{"compound": "SrAu2Ag2 (100)", "space_group": "I4/mmm", "system": "t_film = 8.3 Å", "method": "vdW-DF3-opt2", "remark": "doubtful", "electronic DOS in a window of about ±0.2 eV centered on the Fermi energy [states/eV per atom]": 0.454}
{"compound": "NiAuSn4", "space_group": "P21/c", "system": "(001) surface, 6.6 Å film", "method": "DFT-r2SCAN", "electronic DOS in a window of about ±0.2 eV centered on the Fermi energy [states/eV per atom]": 0.530}
{"compound": "NbCoGe", "space_group": "P63mc", "method": "r2SCAN-L", "remark": "doubtful: the average over energy may be far from the value at the Fermi level itself, and can even change the other way", "electronic DOS in a window of about ±0.2 eV centered on the Fermi energy [states/eV per atom]": 0.262}
{"compound": "TaCu", "system": "thin (101)-oriented layer, around 10 Å thick, {221} surface in the parent cubic setting, substitutional Ni on the outermost Cu sites", "method": "DFT-r2SCAN", "electronic DOS in a window of about ±0.2 eV centered on the Fermi energy [states/eV per atom]": 0.755}